{"compound": "Pa3Ge", "space_group": "Pm-3m", "method": "r2SCAN", "formation energy [eV per atom]": -0.32}
{"compound": "ordered GdGa0.125Al0.875O3", "space_group": "P-1", "method": "r2SCAN", "G [GPa]": 117, "Young's modulus [GPa]": 295}
{"compound": "AgC2O2", "space_group": "P2_1/c", "method": "r2SCAN+rVV10", "mass density [g/cm³]": 4.61, "E_hull (compound itself excluded from the hull) [meV atom⁻¹]": 432, "cohesive energy (E_coh) [eV per atom]": 5.26}
{"compound": "PtC6N4H12Cl2", "space_group": "P-1", "method": "HSE06", "theoretical bandgap energy [eV]": 4.36}
{"compound": "ZrMoGe", "space_group": "Pnma", "method": "r2SCAN", "average volume per atom [Å³/atom]": 17.5}
{"compound": "Rb6Si10O23", "space_group": "Amm2", "method": "r2SCAN+rVV10", "G [GPa]": 32, "Young's modulus [GPa]": 77}
{"compound": "AgIn8(PF6)7F6", "space_group": "P1", "system": "(010) surface", "method": "r2SCAN", "specific surface energy [J m-2]": 0.07}
{"compound": "Ba24MnSn7O40", "space_group": "I-4", "system": "(101)-oriented surface", "method": "r2SCAN", "specific surface energy [J m-2]": 0.77}
{"compound": "SrAuIn2", "space_group": "Cmcm", "system": "(010)-oriented surface", "method": "r2SCAN", "workfunction [eV]": 2.77}
{"compound": "BiGa(BO3)2", "space_group": "C2", "method": "HSE06", "formation energy [eV per atom]": -2.06}
{"compound": "Zn3Ni36RhO40", "space_group": "P-1", "method": "HSE06", "average volume per atom [Å³/atom]": 9.2}
{"compound": "Cr2B3", "space_group": "Cmcm", "system": "(131)-oriented surface", "method": "RPBE", "E_ad of N using RPBE [eV]": -0.73}
{"compound": "LiSr8Cu15O16", "space_group": "C2/m", "method": "HSE06", "magnetic moment [Bohr magnetons per atom]": 0.00}
{"compound": "Bi4Te3Se3", "space_group": "R3m", "method": "HSE06+D3", "formation energy [eV per atom]": -0.35}
{"compound": "BaFeF5", "space_group": "P2_12_12_1", "method": "r2SCAN+rVV10", "maximum local magnetic moment [Bohr magnetons]": 3.96, "saturation magnetization [T]": 0.00, "ferromagnetic stabilization energy relative to the lowest competing magnetic order [meV per magnetic atom]": -42}
{"compound": "Pr2Mo2C3", "space_group": "P21/c", "system": "(011) surface", "method": "r2SCAN", "ΔE_H* (r2SCAN) [eV]": -1.18, "OH adsorption energy using the regularized-restored SCAN (r²SCAN) functional [eV]": -2.529, "r2SCAN adsorption energy of H relative to that of OH [eV]": 1.35}